When the (010) surface of Al2O3 (P21/c) (12.0 Å film) is calculated with rSCAN, the ionization energy is 7.68 eV.

When the (100) surface of MnTiO3 (Pnma) (10.6 Å film) is calculated with SOGGA (remark: not the ground state), the ionization energy is 4.54 eV.

When the (001) surface of InRhO3 (Pnma) (7.9 Å film) is calculated with GGA-PBEsol, the ionization energy is 5.04 eV.

When the (100) surface of MgCaSrAsSb (Cmc2$_1$) (6.7 Å film) is calculated with GGA-PBEsol, the ionization energy is 3.75 eV.

When the (11$\bar{2}$0) surface of AlIn$_4$N$_2$As$_3$ (R3m) (5.9 Å film) is calculated with HSE06, the ionization energy is 5.42 eV.

When the (110) surface of Pt$_3$Ba$_2$ (Cmce) (4.9 Å film) is calculated with AM05, the ionization energy is 2.43 eV.

When the (010) surface of VZnO$_3$ (Cmcm) (20.3 Å film) is calculated with r2SCAN+rVV10, the ionization energy is 5.63 eV.

We ran PBEsol+U on the (100) surface of high-pressure UO$_3$ (10.4 Å film) and found that its ionization energy is 6.89 eV.

When the (001) surface of SnGe$_2$ (I4$_1$/amd) (4.5 Å film, hydrogen-capped) is calculated with r²SCAN, the ionization energy is 5.38 eV.

We ran r²SCAN on the (11-20) surface of MgSnCoF6 (P312) (5.3 Å film) and found that its ionization energy is 5.91 eV.

When a sheet of AuNbS3 (P21/m) (2 layers) is calculated with TASK, the ionization energy is 5.75 eV.

When the (11$\bar{2}$0) surface of MnYCsBr$_6$ (P312) (7.0 Å film) is calculated with HSE06, the ionization energy is 7.63 eV.

We ran GGA-PBEsol on the (11$\bar{2}$0) surface of ScLuO$_3$ (P6$_3$/mmc) (5.3 Å film) and found that its ionization energy is 4.55 eV.

We ran HSE06 on the (10$\bar{1}$0) surface of Ca$_3$STe$_2$ (P6$_3$/mmc) (11.0 Å film) (remark: doubtful: the cells may differ in a second way, such as a distortion that only some of them made, so their differences needn't come from the stated change) and found that its ionization energy is 4.47 eV.

When the (0001) surface of SnGe (P6$_3$/mmc) (21.2 Å film, hydrogen-capped) is calculated with r2SCAN+D3(BJ), the ionization energy is 4.47 eV.

We ran r2SCAN+D3(BJ) on a 2D form of Ga$_2$SeS (P$\bar{3}$m1) (3 layers) (remark: doubtful) and found that its ionization energy is 5.70 eV.

We ran r²SCAN on the (100) surface of Li$_2$RbF$_3$ (I4/mmm) (5.8 Å film) and found that its ionization energy is 7.06 eV.

When the (11$\bar{2}$0) surface of B$_2$PSb (R3m) (8.6 Å film) is calculated with LDA, the ionization energy is 5.16 eV.

When the (001) surface of BeRbI$_3$ (C2/m) (6.0 Å film) is calculated with GGA-PBEsol, the ionization energy is 5.78 eV.

When the (010) surface of Ca$_5$SrO$_6$ (C2/m) (5.1 Å film) is calculated with HSE06, the ionization energy is 4.00 eV.

When the (001) surface of Cd$_3$O$_2$Cl$_2$ (P2$_1$/c) (11.9 Å film) is calculated with HSE06, the ionization energy is 7.24 eV.

When the (11$\bar{2}$0) surface of AuCs$_5$As$_2$ (R$\bar{3}$m) (12.3 Å film) is calculated with GGA-PBEsol, the ionization energy is 1.91 eV.

We ran r²SCAN on a sheet of CdCl2 (R-3m) (2 layers) and found that its ionization energy is 8.35 eV.

When the (11-20) surface of CaHgI2 (R-3m) (15.4 Å film) is calculated with LDA, the ionization energy is 6.17 eV.

When the (110) surface of Sr2V2O7 (C2/m) (5.9 Å film) is calculated with HISS+SOC, the ionization energy is 7.88 eV.

We ran LDA on the (100) surface of CdHgZnS3 (P21) (18.1 Å film) and found that its ionization energy is 5.87 eV.

In experiments on CdS (P63mc), the ionisation energy is 7.21 eV. We ran HSE06 on the (11$\bar{2}$0) surface of CdS (R3m) (8.2 Å film) and found that its ionization energy is 6.68 eV.

We ran BLYP on the (0001) surface of hexagonal LaH$_3$O$_3$ (3.8 Å film) and found that its ionization energy is 5.68 eV.

We ran r2SCAN+SOC on the (100) surface of NaFrH$_2$ (P4/nmm) (9.0 Å film) and found that its ionization energy is 3.79 eV.

When the (010) surface of Cd3Se2Te (Imm2) (13.2 Å film) is calculated with GGA-PBEsol, the ionization energy is 5.37 eV.

When a 2D form of AsSe$_2$ (C2/m) (3 layers) is calculated with vdW-DF2, the ionization energy is 5.27 eV.

When a sheet of Hf3S2SeTe3 (R3) (4 layers) is calculated with r2SCAN+D3(BJ), the ionization energy is 4.83 eV.